r²SCAN predicts that AuCu3-type Ga3Sc has a density of states within about 0.2 eV of the Fermi energy of 0.414 states/eV per atom, a ħω_p (directional average) of 7.138 eV and a product of resistivity and electron mean free path, averaged over directions of 8.912 10⁻¹⁶ Ω m².